Simulation summary

DFT-r2SCAN gives NbAu intermetallic [P4/mmm] a Drude plasma energy ħΩ_p of 6.80 eV, a Fermi velocity vF (rms) of 6.42 ×10⁵ m/s, a resistivity–mean free path product (ρλ) of 7.35 ×10⁻¹⁶ Ω m², a lowest free-carrier plasma energy of 5.50 eV, a plasma frequency along the direction where it is highest of 7.37 eV and a resistivity–mean free path product along the best axis of 6.04 ×10⁻¹⁶ Ω m².